Calculated properties

## Al₂Ti (Cmmm), Ti randomly substituted for Al, 6.2 per 100 lattice sites, i.e. 9% of the Al sublattice, ferromagnetic initialization
GGA-PBEsol results
remark: relaxed without spin
typical Ti–Ti NN distance: 2.82 Å
typical separation of Ti from its nearest Al neighbour: 2.73 Å
typical Al–Al NN distance: 2.75 Å